Relaxed structures from a DFT study of interstitial Hf at the 90° Shockley partial in Si (Fd-3m)

They can include metastable forms and reference structures, such as a clean host or a free molecule. Learned potentials proposed many of the starting structures, and made any amorphous part.

The defect in the dipole's cell (HfSi576, charge -2, net moment 0.9 μB), relaxed in r2SCAN:
577
Lattice="18.8433 -18.9121 -0.0004 21.0148 18.9121 -0.0003 0 0 15.3992" pbc="T T T"
Si 16.469 -12.981 0.027
Si 23.087 -12.991 0.041
Si 18.681 -12.196 0.029
Si 25.26 -12.156 0.039
Si 11.928 -9.849 0.023
Si 7.474 -6.659 0.044
Si 9.7 -5.789 0.041
Si 35.411 2.762 0.033
Si 30.785 3.384 0.027
Si 30.727 5.803 0.029
Si 32.96 6.666 0.03
Si 26.259 9.049 0.005
Si 28.494 9.854 0.026
Si 15.144 12.207 0.031
Si 21.75 12.214 0.027
Si 17.332 13.006 0.024
Si 23.967 12.997 0.039
Si 21.017 -16.152 0.083
Si 16.595 -15.338 0.053
Si 9.694 -3.373 0.063
Si 5.068 -2.75 0.094
Si 31.739 -2.741 0.077
Si 38.006 -0.389 0.119
Si 35.776 0.416 0.127
Si 8.654 2.896 0.126
Si 4.35 3.568 0.091
Si 17.237 15.356 0.054
Si 23.871 15.357 0.073
Si 19.42 16.16 0.067
Si 4.745 -0.393 0.238
Si 31.389 -0.396 0.154
Si 2.492 0.402 0.16
Si 9.098 0.616 0.521
Si 11.362 0.622 1.442
Si 15.744 -0.4 1.708
Si 13.14 -3.478 1.829
Si 19.869 -3.543 1.846
Si 15.434 -2.743 1.83
Si 22.098 -2.738 1.845
Si 28.729 -0.9 1.796
Si 22.369 -0.391 1.794
Si 17.996 0.398 1.775
Si 24.621 0.399 1.758
Si 18.291 2.746 1.83
Si 11.784 2.906 1.791
Si 13.998 3.595 1.813
Si 20.524 3.554 1.847
Si 21.925 -9.859 1.923
Si 15.293 -9.829 1.922
Si 28.516 -9.789 1.877
Si 17.521 -9.051 1.916
Si 24.117 -9.063 1.918
Si 10.81 -9.029 1.95
Si 30.721 -6.765 1.881
Si 17.541 -6.691 1.881
Si 24.107 -6.729 1.887
Si 26.307 -5.986 1.872
Si 13.074 -5.857 1.88
Si 19.768 -5.9 1.879
Si 32.88 -5.899 1.949
Si 26.306 -3.668 1.853
Si 28.539 -3.151 1.869
Hf 30.075 1.143 1.947
Si 24.947 2.735 1.854
Si 27.247 3.469 1.872
Si 14.058 5.935 1.852
Si 20.635 5.912 1.877
Si 27.346 5.857 1.9
Si 29.599 6.623 1.946
Si 16.26 6.717 1.872
Si 22.867 6.703 1.888
Si 9.69 6.804 1.869
Si 16.272 9.065 1.906
Si 22.9 9.065 1.918
Si 11.899 9.826 1.877
Si 25.132 9.845 1.93
Si 18.473 9.862 1.914
Si 18.431 12.217 1.947
Si 17.706 -16.144 1.997
Si 19.901 -15.353 2.001
Si 13.117 -12.99 1.961
Si 19.785 -12.999 1.962
Si 15.34 -12.194 1.951
Si 21.98 -12.208 1.961
Si 10.821 -6.625 1.954
Si 6.318 -5.888 1.973
Si 6.247 -3.515 2.008
Si 32.784 -3.543 2.005
Si 34.969 -2.77 1.984
Si 8.467 -2.649 2.023
Si 5.447 2.767 2.027
Si 32.127 2.788 1.968
Si 34.333 3.564 1.982
Si 7.575 3.661 2.038
Si 7.512 5.993 1.971
Si 29.61 9.027 1.95
Si 25.107 12.216 1.959
Si 20.633 13.005 1.957
Si 20.531 15.36 1.991
Si 22.73 16.15 2.004
Si 1.424 -0.4 2.079
Si 34.752 -0.411 2.065
Si 32.548 0.335 2.074
Si 39.037 0.41 2.061
Si 5.811 0.419 2.189
Si 8.09 -0.31 2.381
Si 12.382 -0.307 3.435
Si 14.673 0.403 3.609
Si 12.021 -2.649 3.745
Si 19.062 -0.4 3.71
Si 25.585 -0.411 3.707
Si 27.839 0.241 3.713
Si 21.304 0.412 3.726
Si 15.007 2.747 3.73
Si 10.783 3.758 3.741
Si 18.625 -9.845 3.848
Si 25.214 -9.828 3.849
Si 14.159 -9.053 3.844
Si 20.837 -9.054 3.844
Si 27.413 -9.051 3.809
Si 14.184 -6.673 3.809
Si 20.85 -6.697 3.812
Si 27.399 -6.732 3.803
Si 29.626 -6.062 3.815
Si 16.433 -5.905 3.802
Si 23.059 -5.9 3.81
Si 29.626 -3.759 3.836
Si 16.532 -3.544 3.763
Si 23.141 -3.544 3.782
Si 18.785 -2.75 3.768
Si 25.355 -2.766 3.779
Si 28.336 2.612 3.803
Si 21.604 2.759 3.772
Si 17.227 3.545 3.757
Si 23.861 3.551 3.782
Si 17.327 5.904 3.792
Si 23.972 5.91 3.81
Si 10.784 6.064 3.781
Si 13.003 6.745 3.78
Si 19.543 6.704 3.805
Si 26.225 6.671 3.825
Si 12.998 9.067 3.8
Si 19.569 9.063 3.835
Si 15.185 9.87 3.828
Si 21.786 9.853 3.846
Si 21.015 -16.155 3.935
Si 16.58 -15.346 3.923
Si 16.46 -12.988 3.887
Si 23.084 -12.995 3.893
Si 18.673 -12.203 3.883
Si 25.256 -12.161 3.891
Si 11.923 -9.858 3.871
Si 7.475 -6.66 3.893
Si 9.702 -5.79 3.891
Si 9.695 -3.373 3.912
Si 5.068 -2.751 3.944
Si 31.673 -2.682 3.902
Si 30.748 3.331 3.911
Si 4.348 3.565 3.942
Si 30.718 5.766 3.864
Si 32.947 6.651 3.883
Si 26.258 9.052 3.852
Si 28.494 9.852 3.875
Si 15.137 12.214 3.86
Si 21.75 12.213 3.877
Si 17.325 13.016 3.873
Si 23.967 12.996 3.888
Si 17.224 15.369 3.915
Si 23.871 15.357 3.923
Si 19.41 16.163 3.919
Si 37.958 -0.39 3.986
Si 2.489 0.399 4.015
Si 35.698 0.4 4.032
Si 35.392 2.755 3.952
Si 8.656 2.895 3.976
Si 4.744 -0.394 4.09
Si 31.021 -0.367 4.117
Si 9.104 0.615 4.37
Si 11.368 0.623 5.291
Si 28.959 -0.623 5.543
Si 15.743 -0.4 5.56
Si 17.995 0.398 5.63
Si 11.786 2.908 5.64
Si 28.514 -9.799 5.729
Si 30.724 -6.796 5.736
Si 17.535 -6.697 5.733
Si 24.125 -6.709 5.739
Si 13.073 -5.858 5.729
Si 19.761 -5.904 5.733
Si 26.326 -5.944 5.724
Si 26.366 -3.613 5.707
Si 13.141 -3.479 5.679
Si 19.859 -3.547 5.702
Si 28.563 -2.91 5.715
Si 15.434 -2.744 5.682
Si 22.086 -2.74 5.706
Si 22.337 -0.39 5.666
Si 24.57 0.403 5.651
Si 18.29 2.747 5.682
Si 24.949 2.739 5.704
Si 27.253 3.48 5.741
Si 14.001 3.596 5.663
Si 20.523 3.555 5.7
Si 14.059 5.936 5.701
Si 20.635 5.912 5.727
Si 27.341 5.859 5.745
Si 16.261 6.718 5.718
Si 22.867 6.703 5.739
Si 9.689 6.797 5.719
Si 16.271 9.068 5.747
Si 11.901 9.803 5.73
Si 13.089 -13.017 5.816
Si 19.786 -12.998 5.814
Si 15.314 -12.21 5.804
Si 21.982 -12.204 5.812
Si 21.93 -9.852 5.774
Si 15.283 -9.842 5.774
Si 17.511 -9.058 5.768
Si 10.809 -9.031 5.799
Si 24.123 -9.048 5.769
Si 10.821 -6.628 5.803
Si 6.319 -5.888 5.822
Si 32.874 -5.906 5.774
Si 32.779 -3.552 5.796
Si 34.945 -2.74 5.834
Si 34.176 3.528 5.844
Si 7.511 5.989 5.822
Si 29.6 6.61 5.792
Si 29.611 9.019 5.795
Si 22.9 9.065 5.768
Si 25.132 9.845 5.78
Si 18.473 9.862 5.762
Si 18.428 12.217 5.793
Si 25.108 12.216 5.808
Si 20.631 13.004 5.805
Si 20.527 15.36 5.839
Si 17.709 -16.145 5.854
Si 19.903 -15.352 5.854
Si 6.248 -3.516 5.856
Si 8.467 -2.65 5.871
Si 1.415 -0.403 5.929
Si 34.542 -0.397 5.935
Si 39.021 0.407 5.911
Si 31.959 2.661 5.879
Si 5.447 2.765 5.877
Si 7.576 3.658 5.888
Si 22.728 16.148 5.853
Si 32.224 0.315 6.028
Si 5.817 0.417 6.036
Si 8.095 -0.31 6.228
Si 12.384 -0.305 7.286
Si 27.913 0.297 7.446
Si 25.651 -0.399 7.55
Si 14.674 0.404 7.462
Si 27.401 -6.734 7.647
Si 29.621 -6.059 7.647
Si 29.615 -3.758 7.625
Si 16.529 -3.545 7.615
Si 23.154 -3.535 7.634
Si 18.78 -2.75 7.623
Si 25.369 -2.747 7.622
Si 12.022 -2.647 7.595
Si 19.054 -0.4 7.572
Si 21.292 0.415 7.595
Si 28.376 2.633 7.646
Si 15.008 2.748 7.582
Si 21.606 2.761 7.625
Si 17.228 3.547 7.609
Si 23.864 3.552 7.637
Si 10.783 3.756 7.591
Si 17.327 5.907 7.641
Si 10.785 6.062 7.632
Si 13.005 6.74 7.633
Si 16.453 -12.992 7.732
Si 23.085 -12.994 7.742
Si 18.668 -12.204 7.731
Si 25.257 -12.161 7.74
Si 11.921 -9.854 7.724
Si 18.625 -9.846 7.697
Si 25.215 -9.828 7.698
Si 14.156 -9.052 7.694
Si 20.838 -9.051 7.694
Si 27.412 -9.053 7.657
Si 7.476 -6.662 7.74
Si 14.182 -6.673 7.66
Si 20.856 -6.694 7.662
Si 16.431 -5.906 7.654
Si 23.066 -5.891 7.659
Si 9.701 -5.79 7.739
Si 30.71 5.79 7.736
Si 23.973 5.912 7.662
Si 19.544 6.704 7.655
Si 26.226 6.673 7.676
Si 32.94 6.66 7.735
Si 13 9.06 7.655
Si 19.569 9.063 7.683
Si 26.258 9.052 7.701
Si 15.185 9.869 7.671
Si 21.786 9.851 7.696
Si 28.495 9.851 7.721
Si 15.138 12.213 7.695
Si 21.75 12.211 7.725
Si 17.324 13.015 7.718
Si 23.968 12.993 7.738
Si 21.02 -16.155 7.784
Si 16.556 -15.352 7.764
Si 9.696 -3.374 7.761
Si 31.737 -2.858 7.778
Si 5.068 -2.753 7.792
Si 37.92 -0.392 7.822
Si 35.647 0.395 7.846
Si 35.357 2.757 7.771
Si 8.656 2.895 7.825
Si 30.714 3.379 7.757
Si 4.351 3.566 7.792
Si 17.216 15.367 7.75
Si 23.871 15.354 7.771
Si 19.401 16.164 7.763
Si 4.75 -0.395 7.934
Si 2.498 0.4 7.853
Si 31.269 -0.578 8.077
Si 9.103 0.615 8.22
Si 11.365 0.622 9.141
Si 29.052 -0.61 9.227
Si 15.742 -0.398 9.416
Si 26.406 -3.582 9.542
Si 13.139 -3.477 9.53
Si 28.624 -2.896 9.527
Si 15.433 -2.742 9.534
Si 22.372 -0.383 9.516
Si 17.994 0.4 9.491
Si 24.619 0.409 9.492
Si 18.292 2.749 9.534
Si 11.785 2.906 9.491
Si 14 3.594 9.514
Si 15.285 -9.841 9.623
Si 21.938 -9.843 9.622
Si 28.515 -9.797 9.578
Si 17.513 -9.056 9.617
Si 10.807 -9.025 9.649
Si 24.133 -9.035 9.618
Si 30.724 -6.783 9.578
Si 17.539 -6.695 9.583
Si 24.144 -6.691 9.586
Si 32.899 -5.96 9.643
Si 13.073 -5.855 9.579
Si 19.767 -5.9 9.582
Si 26.349 -5.921 9.568
Si 19.867 -3.542 9.552
Si 22.096 -2.733 9.554
Si 24.964 2.749 9.558
Si 27.261 3.485 9.567
Si 20.528 3.555 9.554
Si 14.059 5.934 9.553
Si 20.636 5.913 9.58
Si 27.337 5.86 9.6
Si 29.591 6.634 9.649
Si 16.259 6.722 9.567
Si 22.87 6.701 9.593
Si 9.69 6.799 9.569
Si 16.27 9.073 9.596
Si 22.901 9.063 9.619
Si 11.899 9.812 9.578
Si 25.134 9.84 9.633
Si 18.473 9.861 9.61
Si 18.429 12.215 9.637
Si 17.706 -16.142 9.69
Si 19.902 -15.349 9.697
Si 13.09 -13.017 9.661
Si 19.789 -12.993 9.66
Si 15.316 -12.21 9.652
Si 21.985 -12.197 9.66
Si 10.82 -6.623 9.654
Si 6.319 -5.89 9.671
Si 32.834 -3.629 9.687
Si 6.248 -3.517 9.705
Si 34.973 -2.753 9.691
Si 8.467 -2.65 9.721
Si 39.034 0.41 9.726
Si 31.959 2.656 9.693
Si 5.45 2.766 9.726
Si 34.179 3.525 9.684
Si 7.577 3.659 9.738
Si 7.512 5.991 9.671
Si 29.606 9.033 9.651
Si 25.108 12.213 9.66
Si 20.631 13.004 9.651
Si 20.526 15.359 9.682
Si 22.727 16.148 9.698
Si 1.422 -0.402 9.76
Si 34.615 -0.403 9.811
Si 32.321 0.308 9.941
Si 5.816 0.417 9.884
Si 8.093 -0.311 10.078
Si 12.378 -0.306 11.137
Si 28.063 0.296 11.243
Si 14.667 0.405 11.312
Si 12.019 -2.648 11.445
Si 19.072 -0.399 11.423
Si 25.751 -0.393 11.369
Si 21.321 0.414 11.446
Si 15.006 2.748 11.432
Si 10.783 3.756 11.441
Si 18.632 -9.839 11.545
Si 25.22 -9.822 11.546
Si 14.16 -9.047 11.543
Si 20.845 -9.044 11.542
Si 27.416 -9.044 11.505
Si 14.185 -6.669 11.508
Si 20.866 -6.687 11.509
Si 27.41 -6.723 11.494
Si 29.629 -6.042 11.494
Si 16.433 -5.902 11.502
Si 23.079 -5.881 11.506
Si 29.634 -3.735 11.468
Si 16.532 -3.542 11.465
Si 23.176 -3.525 11.475
Si 18.785 -2.747 11.472
Si 25.398 -2.733 11.46
Si 28.413 2.643 11.47
Si 21.615 2.761 11.479
Si 23.876 3.548 11.491
Si 17.224 3.551 11.458
Si 17.325 5.911 11.491
Si 23.976 5.908 11.518
Si 10.785 6.062 11.482
Si 13.003 6.743 11.482
Si 19.542 6.706 11.505
Si 26.231 6.665 11.533
Si 12.999 9.065 11.503
Si 19.568 9.064 11.533
Si 15.191 9.857 11.533
Si 21.785 9.853 11.545
Si 21.021 -16.153 11.627
Si 16.572 -15.342 11.608
Si 16.464 -12.984 11.578
Si 23.087 -12.991 11.59
Si 18.676 -12.198 11.579
Si 25.259 -12.156 11.589
Si 11.925 -9.848 11.571
Si 7.473 -6.657 11.593
Si 9.701 -5.789 11.591
Si 9.694 -3.373 11.612
Si 31.769 -2.871 11.632
Si 5.068 -2.752 11.641
Si 35.379 2.766 11.607
Si 30.738 3.391 11.586
Si 4.352 3.568 11.638
Si 30.721 5.801 11.577
Si 32.949 6.67 11.58
Si 26.26 9.049 11.559
Si 28.493 9.858 11.576
Si 15.151 12.194 11.57
Si 21.749 12.213 11.573
Si 17.334 13.004 11.57
Si 23.967 12.995 11.586
Si 17.235 15.354 11.605
Si 23.87 15.355 11.619
Si 19.416 16.16 11.614
Si 37.993 -0.388 11.657
Si 2.494 0.401 11.697
Si 35.76 0.416 11.671
Si 8.656 2.894 11.675
Si 4.746 -0.395 11.781
Si 31.357 -0.584 11.953
Si 9.1 0.614 12.071
Si 11.363 0.623 12.993
Si 29.137 -0.6 13.103
Si 15.739 -0.399 13.26
Si 17.99 0.401 13.33
Si 24.7 0.389 13.334
Si 11.784 2.907 13.341
Si 28.517 -9.795 13.426
Si 30.727 -6.777 13.426
Si 17.543 -6.69 13.43
Si 24.149 -6.685 13.434
Si 13.073 -5.856 13.429
Si 19.771 -5.897 13.428
Si 26.356 -5.911 13.416
Si 26.415 -3.569 13.389
Si 13.139 -3.477 13.379
Si 19.876 -3.539 13.397
Si 28.635 -2.878 13.372
Si 15.432 -2.742 13.381
Si 22.109 -2.732 13.397
Si 22.422 -0.388 13.358
Si 18.289 2.749 13.381
Si 24.982 2.734 13.414
Si 27.289 3.456 13.405
Si 13.999 3.596 13.364
Si 20.523 3.557 13.399
Si 14.057 5.937 13.404
Si 20.634 5.915 13.428
Si 16.26 6.719 13.423
Si 22.867 6.705 13.441
Si 9.69 6.8 13.418
Si 11.9 9.817 13.426
Si 17.721 -16.139 13.533
Si 19.913 -15.345 13.544
Si 13.108 -12.998 13.505
Si 19.794 -12.99 13.508
Si 15.33 -12.197 13.498
Si 21.99 -12.194 13.509
Si 15.292 -9.831 13.47
Si 21.942 -9.839 13.471
Si 10.811 -9.026 13.499
Si 17.52 -9.05 13.465
Si 24.137 -9.03 13.466
Si 10.821 -6.624 13.505
Si 6.317 -5.887 13.523
Si 32.9 -5.944 13.504
Si 34.982 -2.76 13.534
Si 32.007 2.673 13.503
Si 34.21 3.55 13.521
Si 27.354 5.845 13.457
Si 7.511 5.991 13.519
Si 29.603 6.63 13.495
Si 29.61 9.033 13.5
Si 16.272 9.067 13.457
Si 22.899 9.066 13.469
Si 25.131 9.844 13.483
Si 18.474 9.859 13.463
Si 18.433 12.212 13.494
Si 25.106 12.216 13.509
Si 20.634 13.003 13.504
Si 20.533 15.358 13.535
Si 32.826 -3.606 13.57
Si 6.245 -3.515 13.557
Si 8.465 -2.649 13.572
Si 1.435 -0.4 13.617
Si 34.743 -0.399 13.604
Si 39.055 0.414 13.586
Si 5.446 2.766 13.575
Si 7.575 3.659 13.587
Si 22.733 16.149 13.55
Si 5.81 0.417 13.734
Si 32.527 0.366 13.687
Si 8.089 -0.311 13.928
Si 12.38 -0.306 14.986
Si 28.147 0.245 15.157
Si 14.668 0.404 15.16
Si 27.411 -6.718 15.343
Si 29.635 -6.029 15.341
Si 29.647 -3.717 15.31
Si 16.533 -3.542 15.311
Si 23.174 -3.525 15.324
Si 18.786 -2.748 15.316
Si 25.4 -2.738 15.313
Si 12.02 -2.648 15.296
Si 19.069 -0.399 15.257
Si 25.785 -0.392 15.262
Si 21.316 0.41 15.268
Si 15.006 2.748 15.281
Si 21.609 2.758 15.319
Si 17.225 3.547 15.308
Si 23.867 3.549 15.328
Si 10.781 3.757 15.291
Si 17.326 5.905 15.343
Si 10.784 6.064 15.332
Si 13.002 6.746 15.333
Si 18.633 -9.838 15.394
Si 25.22 -9.821 15.395
Si 14.163 -9.047 15.392
Si 20.845 -9.045 15.391
Si 27.419 -9.041 15.353
Si 14.186 -6.669 15.358
Si 20.863 -6.686 15.357
Si 16.435 -5.903 15.35
Si 23.076 -5.884 15.354
Si 28.409 2.636 15.358
Si 23.974 5.909 15.361
Si 19.542 6.706 15.356
Si 26.229 6.666 15.375
Si 12.997 9.069 15.354
Si 19.569 9.064 15.386
Si 15.187 9.865 15.388
Si 21.785 9.854 15.397
